First-principles data

[PBEsol] ferroelectric LiNbO3 in R3c, -3% biaxial strain in the (11-20) plane (remark: doubtful): m_h* (harmonic average over directions) = 2.081 m_e
[PBEsol] ferroelectric orthorhombic HfO2, +2% strain applied along the [100] axis: m_h* (harmonic average over directions) = 2.119 m_e, E_strained − E_unstrained = 4.207 meV atom⁻¹, uniaxial tensile stress (negative in compression) = 6.340 GPa
[LDA] Sn2HfGeSi2N8 in Pm, +1.6% equibiaxial strain in (001) (remark: doubtful): m_h* (harmonic average over directions) = 1.420 m_e
[r2SCAN+D3(BJ)-ATM] Hf2ZrGe3N8 in P1, fixed Hf2ZrSi3N8 cell (remark: doubtful): m_h* (harmonic average over directions) = 2.088 m_e
[PBE] ordered Mg0.75Cd0.125Zn0.125O in P4/mmm, +1% strain applied along the [001] axis: m_h* (harmonic average over directions) = 0.637 m_e
[LDA] Au8O3S in P-42m, -0.8% biaxial strain in the (001) plane: m_h* (harmonic average over directions) = 0.656 m_e
[PBEsol] ordered Cd0.6Zn0.4S0.6Se0.4 in Cm: m_h* (harmonic average over directions) = 0.254 m_e
[revTPSS] SrZrN2 in P4/nmm, P = 20 GPa: m_h* (harmonic average over directions) = 0.435 m_e
[PBE] CuCa2GaSe4 in I-42m: m_h* (harmonic average over directions) = 3.836 m_e, stiffness matrix element C11 = 45.30 GPa, stiffness matrix element C12 = 37.59 GPa, stiffness matrix element C13 = 37.33 GPa, stiffness matrix element C33 = 64.18 GPa
[PBEsol] ordered CsI0.5Br0.5 in Fm-3m (remark: doubtful): m_h* (harmonic average over directions) = 1.028 m_e
[PBE] Pb2ZrSnO6 in Pmm2 (remark: doubtful): m_h* (harmonic average over directions) = 1.759 m_e
[GLLB-SC] ordered NaBiS1.5Te0.5 in Cm, +1.6% strain applied along the [100] axis: m_h* (harmonic average over directions) = 0.794 m_e
[PBE] BaPbHf2O6 in P4/mmm, at 5 GPa (remark: doubtful): m_h* (harmonic average over directions) = 1.616 m_e
[r2SCAN+D3(BJ)] ScSbSeTe2 in P21/m, -4.5% biaxial strain in the (001) plane: m_h* (harmonic average over directions) = 0.614 m_e, E_strained − E_unstrained = 33.42 meV atom⁻¹, mean biaxial stress (tension positive) = -4.137 GPa
[LDA] ScGe2SbSe5 in P3m1: m_h* (harmonic average over directions) = 0.619 m_e
[revPBE] MgCd5S3Se3 in P3m1: m_h* (harmonic average over directions) = 0.341 m_e